Simulation summary

compound, space group, case, theory, remark, workfunction [eV]
Fe4Ni5, Immm, "(010) surface, 17.6 Å film", GGA-PBEsol, doubtful: a label or description may not fit the structure that was computed, 4.3
RhPt5Pd4, P4/mmm, "(110) surface, 5.8 Å film", GGA-PBEsol, -, 5.5
ScZr2In3 (010) surface, Cmmm, 13.3 Å film, HSE, -, 3.9
TaTe3, P21/m, "ultrathin sheet, 2 layers", DFT-LDA, -, 4.6
Nb5Al, Cmmm, "(010) surface, 13.6 Å film", BEEF-vdW, -, 4.9
FePd3Cu (001) surface, Cmcm, 3.9 Å film, GGA-PBEsol, -, 5.0
ZrTiCu (100) surface, P4/nmm, 4.6 Å film, HSE, -, 3.5
Rh5Zn4Si (101) surface, P4/mmm, 8.7 Å film, HISS, -, 4.0
Hf2ZnC (11-20) surface, R-3m, 8.1 Å film, r²SCAN, -, 3.3
CrFeSi (110) surface, F-43m, 16.8 Å film, MS2, -, 4.6
Sc2HfIn3 (101) surface, P4/mmm, 12.2 Å film, r²SCAN, -, 3.6
Li2NiIn (110) surface, F-43m, 10.8 Å film, GGA-PBEsol, -, 3.9